Computed values

compound	case	theory	remark	result
a-InGaZnO4 (low density, 5.24 g/cc)	In atom (bonded to 6 O; 3.57 Å from the defect) at interstitial H (charge -1; as a hydroxyl; nearest metals Ga at 2.5 Å, In at 2.6 Å, In at 2.8 Å, In at 2.8 Å and In at 3.1 Å)	r2SCAN	such values missed their lab check, which had only other elements; a learned potential made the glass; metals trap two of the electrons, and in HSE06 such forms are almost never as stable as charge +1; the sign means little, as η is near 1	C_Q (e²qQ/h) of ¹¹⁵In 189 MHz; quadrupolar asymmetry parameter η_Q 0.97
gas-phase DEA reaction CrOCl4 + e⁻ → CrCl4⁻ + O	-	PBE0-D3(BJ)//ωB97X-D3(BJ)	not checked against measurements	thermodynamic threshold energy at 0 K -2.08 eV
AlHBr2(a) → AlHBr(a) + Br(a) on the Al-terminated (110) face of Al3Ti	-	harmonic transition-state theory on RPBE//rev-vdW-DF2	-	log₁₀ of the forward rate constant k_f (s⁻¹) at 200 °C 10.0; log₁₀ of the forward rate constant k_f (s⁻¹) at 300 °C 10.4; log₁₀ of the forward rate constant k_f (s⁻¹) at 400 °C 10.8; log₁₀(k_−1/s⁻¹), reverse step, per site with θ = 1 for each reacting adsorbate, T = 300 °C 11.8; log10 of the reaction probability per gas-surface collision at 300 °C 0.0
Si–O bond cleavage in Si(OSiH3)2(OH)-OH (a cluster model of SiO2) by HF in aqueous solution	3 extra explicit H2O, [etchant] = 1 M, associative pathway	PBE0-D3(BJ)/SMD//B3LYP-D4	this method missed its lab check; the change with temperature is unreliable	log10 of the Eyring rate constant per bond (s⁻¹) at 80 °C and 1 M etchant 2.7